NdNiPdAl3 (P63/mmc) by DFT-PBEsol => volume 16.9 Å³/atom
ZrSiN$_2$ (P4/mmm, No. 123) by PET-MAD-S 1.6 (machine-learned potential) => energy of formation -0.68 eV/atom
Li$_2$H$_2$SeO$_5$ (P2$_1$, No. 4), -2.4% strain applied along the [001] axis by DFT-PBEsol => longest distance from H to its first shell of neighbours 0.996 Å, mean transverse strain 0.711 %
MoTeO$_6$ (Pmn2$_1$, No. 31), biaxial ε$_∥$ = -2%, (010) plane by DFT-PBE (remark: doubtful) => density of states within about 0.4 eV of the Fermi level 0.181 states/eV per atom
FeVO$_4$ (iron vanadate) (Cmmm, No. 65) by PET-OMat-S (machine-learned potential) => shear modulus (Hill average) 88.18 GPa, Young's modulus (Hill average) 225.4 GPa
TiTaGe2 (Pmm2), +2% biaxial strain in the (100) plane, other dimensions held by DFT-PBE => computed band gap 0.00 eV
Bi$_2$LiNaO$_6$ (R3, No. 146) by DFT-PBEsol (remark: doubtful) => hole mass (harmonic mean over directions) 4.349 m_e
SnCs$_2$Br$_3$I$_3$ (R3m, No. 160), biaxial ε$_∥$ = +2%, (11$\bar{2}$0) plane by DFT-PBEsol => energy relative to the unstrained cell 1.827 meV/atom, mean in-plane stress, positive in tension 0.374 GPa